BiCuTeSe in P6<sub>3</sub>mc, No. 186 by r²SCAN+rVV10 -> density 7.57 g/cm³, energy above competing phases 60 meV/atom, cohesive energy 3.18 eV/atom